| Crystal | Space group | Functional | Remark | Result |
|---|---|---|---|---|
| cubic ScPt2Zn | Fm-3m, cubic | PET-MAD-S 1.6 (machine-learned potential) | doubtful: the cell is unstable against strain in DFT | c11 80.29 GPa; c12 170.3 GPa; c44 52.75 GPa |
| orthorhombic Sc8SnGe3N2 | Amm2, orthorhombic | PBEsol | - | electronic density of states near the Fermi level (within about 0.4 eV) 0.642 states/eV per atom |